Computed values

r²SCAN+rVV10 predicts that neutral antisite tungsten on the niobium sublattice in NbWSe4 (Pmmn, no. 59) (24-site supercell, all Δμ = 0 relative to the elemental phases) (remark: doubtful: it includes the strain energy of another functional's geometry) has a formation energy of 1.04 eV.

SevenNet-l3i5 (machine-learned potential) gives neutral antisite lithium on the indium sublattice in LiIn (Pm-3m, no. 221) (supercell of 32 atoms, under indium-rich conditions) a formation energy of 0.61 eV.

PET-OMat-S (machine-learned potential) gives a neutral Ge-on-C antisite in Si4Ge3C (P-43m) (32-atom cell, from the pure elements) a formation energy of -1.39 eV.

r²SCAN gives a neutral missing zinc atom (site 1 of 3) in 9R-ZnS (supercell of 24 atoms, under sulfur-rich conditions) (remark: doubtful: it includes the strain energy of another functional's geometry) a formation energy of 2.64 eV.

PET-MAD-S 1.6 (machine-learned potential) gives a neutral Hf vacancy (6-fold site) in HfWN2 (P3) (36-atom cell, from the pure elements) a formation energy of 3.59 eV.

PBE gives a neutral missing nickel atom in tetragonal BaNi2P4 (28-site supercell, all Δμ = 0 relative to the elemental phases) (remark: doubtful: it includes the strain energy of another functional's geometry) a formation energy of 1.45 eV.

r²SCAN gives a neutral C vacancy (site 1 of 2) in 4H-SiC (P63mc) (72-atom cell, Si-rich) a formation energy of 4.63 eV.

r²SCAN predicts that a neutral missing carbon atom (site 2 of 2) in Zr5Al2C3 (C2/m, no. 12) (30-site supercell, all Δμ = 0 relative to the elemental phases) has a formation energy of 3.37 eV.

PBE+D3(BJ) predicts that a neutral missing tungsten atom in WMoO2S2 (P-6m2, no. 187) (24-site supercell, all Δμ = 0 relative to the elemental phases) has a formation energy of 5.80 eV.

r²SCAN predicts that a neutral missing aluminum atom (site 1 of 2) in Pd3Li3Al2 (Pmm2, no. 25) (32-site supercell, all Δμ = 0 relative to the elemental phases) (remark: doubtful: it includes the strain energy of another functional's geometry) has a formation energy of 1.31 eV.

PBE gives a neutral missing silver atom in BaAg2Se2 (I4/mmm, no. 139) (25-site supercell, all Δμ = 0 relative to the elemental phases) a formation energy of 0.56 eV.

PBE gives a neutral Mg vacancy (site 2 of 3) in wadsleyite (Mg2SiO4) (Imma) (28-atom cell, from the pure elements) (remark: doubtful: it includes the strain energy of another functional's geometry) a formation energy of 8.60 eV.

SCAN gives neutral antisite antimony on the tellurium sublattice (next to 1 Bi and 2 Sb) in a sheet of BiSbSTe2 (20-site supercell, all Δμ = 0 relative to the elemental phases) (remark: doubtful: it includes the strain energy of another functional's geometry) a formation energy of 1.21 eV.

r²SCAN gives a neutral missing hydrogen atom in fluorite-type LuH2 (Fm-3m, no. 225) (supercell of 24 atoms, under lutetium-rich conditions) a formation energy of 0.28 eV.

r²SCAN predicts that a neutral missing selenium atom (site 3 of 3) in enargite-type Cu3PSe4 (32-site supercell, all Δμ = 0 relative to the elemental phases) has a formation energy of 1.59 eV.

revPBE gives a neutral N vacancy (next to 1 In and 3 Sc) in InScN2 (P3m1) (under -1% of biaxial strain in the (0001) plane, 36-atom cell, from the pure elements) (remark: doubtful: it includes the strain energy of another functional's geometry) a formation energy of 3.10 eV.

r²SCAN predicts that a neutral missing nitrogen atom in TiNbCN (P4/mmm, no. 123) (32-site supercell, all Δμ = 0 relative to the elemental phases) (remark: doubtful) has a formation energy of 2.87 eV.

LDA gives a neutral missing nitrogen atom (site 3 of 5) in In2Ga3N5 (Cm, no. 8) (30-site supercell, all Δμ = 0 relative to the elemental phases) (remark: doubtful: it includes the strain energy of another functional's geometry) a formation energy of 1.71 eV.

r²SCAN+D4 gives a neutral missing bismuth atom in beta-KBiS2 (28-site supercell, all Δμ = 0 relative to the elemental phases) a formation energy of 4.93 eV.

PBE predicts that a neutral Sn vacancy in Cu2ZnSnS4 (I-4) (32-atom cell, from the pure elements) (remark: doubtful: it includes the strain energy of another functional's geometry) has a formation energy of 2.34 eV.

WC gives a neutral missing arsenic atom (5-fold site) in TaAs2 (C2/m, no. 12) (As-rich chemical potentials, 36 atoms per supercell, biaxial ε_∥ = -0.8% in (010)) (remark: doubtful: it includes the strain energy of another functional's geometry) a formation energy of 3.11 eV.

MACE-MPA-0 (machine-learned potential) gives a neutral O vacancy (site 2 of 2) in SiO2 (P6322) (36-atom cell, O-rich) a formation energy of 5.93 eV.

PBE predicts that neutral antisite indium on the gallium sublattice in InGaN2 (P3m1, no. 156) (36-site supercell, all Δμ = 0 relative to the elemental phases) (remark: doubtful: it includes the strain energy of another functional's geometry) has a formation energy of 1.48 eV.

LDA predicts that the neutral antimony self-interstitial in GeSb2S4 (R3m, no. 160) (28-site supercell, all Δμ = 0 relative to the elemental phases) (remark: doubtful: it includes the strain energy of another functional's geometry) has a formation energy of 1.56 eV.

PBEsol predicts that a neutral monovacancy in Ge (I4_1/amd, no. 141) (32-atom supercell at +0.5% equibiaxial strain parallel to (001), pure elements as reservoirs) has a formation energy of 2.55 eV. Experimentally, Ge (Fd-3m) has a vacancy formation energy of 2.01 eV.

PBE gives a neutral Sn vacancy (site 1 of 3) in Sn3SiGe4 (P3m1) (32-atom cell, from the pure elements) a formation energy of 2.29 eV.

PBE predicts that a neutral Rb vacancy in RbKRhF6 (F-43m) (36-atom cell, from the pure elements) (remark: doubtful: it includes the strain energy of another functional's geometry) has a formation energy of 5.65 eV.

SevenNet-0 (machine-learned potential) predicts that neutral hydrogen in an interstitial position in YNbO4 (P2/c, no. 13) (24-site supercell, all Δμ = 0 relative to the elemental phases) has a formation energy of 1.06 eV.

PET-OMat-S (machine-learned potential) gives a neutral missing cobalt atom (next to 8 Co and 4 Mo) in TaMoCo6 (P4/mmm, no. 123) (32-site supercell, all Δμ = 0 relative to the elemental phases) a formation energy of 2.20 eV.

r²SCAN predicts that neutral hydrogen in an interstitial position in Pt (Fm-3m, no. 225) (27-site supercell, all Δμ = 0 relative to the elemental phases) has a formation energy of 0.71 eV.

PBEsol gives neutral lithium in an interstitial position in B1 PbTe (supercell of 32 atoms, under lead-rich conditions) a formation energy of -0.29 eV.

PBE predicts that a neutral Te vacancy in Zn2SeTe (P-4m2) (32-atom cell, from the pure elements) (remark: doubtful: it includes the strain energy of another functional's geometry) has a formation energy of 2.28 eV.